Simulation summary

[Cu(CH4N2S)(H2O)3]⁺ in aqueous solution, tetrahedral, singlet, ligand bound by 1 S; ligand, in any protonation state: thiourea | B3LYP-D4/C-PCM with 12 explicit outer waters | avg. d(Cu–S_ligand) 2.234 Å | d_avg(Cu–OH₂) 2.199 Å | H-bond count with outer waters (solute as donor) 6 | count of accepted hydrogen bonds from outer-sphere water 3